Calculated properties

[r2SCAN+rVV10] bare β-Ga2O3 (010) surface, surface Ga atom (bonded to 3 O, and to S of the adsorbate; level with the adsorbate-free surface's top heavy atom; one of 2 alike) beside reacted H2S (split into SH (on Ga) and H (on O)), coverage 0.73 per nm² (remark: the surface is metastable, as it has a lower form; other products may be lower): distance from Ga to its nearest bonded O neighbour = 1.77 Å, length of the longest gallium–oxygen bond = 1.87 Å, interatomic distance of the Ga-S bond (substrate to adsorbate) = 2.34 Å